| crystal | symmetry | case | theory | remark | result |
|---|---|---|---|---|---|
| WMo5N6 | R32 | Sb replacing Mo (site 1 of 3), 1 in 20 | HSE06 | - | substitution energy E_sub 3.7 eV |
| BeCdSn2As4 | I-4 | (100) slab, 14.5 Å film | HSE06 | - | electron affinity (EA) 3.7 eV |
| Hf3Ru3Ge2Si | P-62m | - | PBEsol | - | atomic volume 16 Å³/atom |
| InGa2Al3Sb2P4 | P1 | - | PET-OMAD-S+D3(BJ) (machine-learned potential) | - | Hill-averaged shear modulus G_H 34.66 GPa; VRH-averaged elastic modulus E 89.30 GPa; largest normal-mode wavenumber at the simulation cell's Brillouin-zone center 438.9 cm-1; excess enthalpy over a mechanical mixture of R3 InGa2Al3Sb6 and R3 InGa2Al3P6 27.48 meV/atom; polycrystalline Poisson's ratio ν (Hill average) 0.288; empirical-model Hv 5.233 GPa |
| Pd6InBi2 | P-62m | (10-10) slab, 19.5 Å film | r2SCAN | - | γ_surf 1.0 J/m2 |
| Ba3Zn2Ge4 | - | (110) film, about 8 Å thick (on the ordered crystal's own axes), with Hg for the outermost Zn | AM05 | doubtful | WF 2.5 eV |
| Zr3TiPt4Pd8 | I4/mmm | - | HISS | - | theoretical band gap E_g 0.0 eV |
| K3In2Br5 | I4/mmm | - | PBEsol | - | effective mass of electrons 0.32 m_e |
| MoSi3C4 | Pmm2 | neutral vacancy on the Si sublattice (site 2 of 2), 32-atom cell, from the pure elements | r2SCAN | - | energy of formation 5.5 eV |
| La2Pd4NiSb3 | P-4m2 | neutral Ni-on-Sb antisite (5-fold site), 30-atom cell, from the pure elements | PBEsol | - | energy of formation 2.5 eV |
| CsH4MnO2F4 | C2/c | neutral vacancy on the H sublattice (site 2 of 2), 24-atom cell | PBEsol | - | mean outward relaxation of the nearest neighbours around the defect 0.232 Å; largest host-atom relaxation distance 0.431 Å |
| YCuAl2 | C2/m | - | r2SCAN | - | density of states within about 0.4 eV of the Fermi energy 0.487 states/eV per atom |
| Ni6Ag2Co3CuSn4 | Cm | - | PBEsol | - | average distance from Cu to its 12 nearest neighbors 2.661 Å; average distance from Co to its 12 nearest neighbors 2.662 Å |
| Zn6S5Te | C2 | (100) slab, 17.4 Å film | vdW-DF3-opt2 | doubtful: it includes the strain energy of another functional's geometry | γ_surf 0.6 J/m2 |
| TaMo3Se6Te2 | Cm | neutral Te on the Mo site (site 1 of 3), 24-atom cell, from the pure elements | rVV10 | - | energy of formation 3.7 eV |
| In2GaP3 | Pmn21 | Zn substituting for Ga, 1 in 4 | LDA | - | theoretical max. energy gap near E_F 0.658 eV; theoretical occupied-unoccupied gap 0.000 eV |
| Ca5Ir2Bi | Fmmm | neutral vacancy on the Ir sublattice, 32-atom cell, from the pure elements | PBEsol | - | energy of formation 0.8 eV |
| Sb2SSeTe | C2/m | sheet, 2 layers | TM | - | ionization energy 4.9 eV |
| Ti3C2N | Immm | - | r²SCAN-L | doubtful: it includes the strain energy of another functional's geometry | ΔH_f -1.3 eV/atom |
| Na3Ba3PBi2 | P-62m | (10-10) surface, 21.7 Å film | HISS | - | theoretical smallest valence-to-conduction band gap at the same k-point 0.900 eV |
| W2Pt4Ni3 | - | (100) film, about 8 Å thick (on the ordered crystal's own axes), with Cu for the outermost Ni | HSE06 | - | density of states within about 0.2 eV of the Fermi energy 0.342 states/eV per atom |
| MgMnP | P4/nmm | (100) slab, 5.6 Å film | HSE06 | - | magnetic moment per atom 1.3 Bohr magnetons per atom |
| ScZn3GaO6 | R3m | neutral Ga on the Zn site (site 3 of 3), 33-atom cell | LDA | - | theoretical max. energy gap near E_F 1.603 eV; theoretical occupied-unoccupied gap 0.000 eV |
| NbCrS5 | P21/m | sheet, 1 layer | rVV10 | - | magnetic moment per atom 0.3 Bohr magnetons per atom |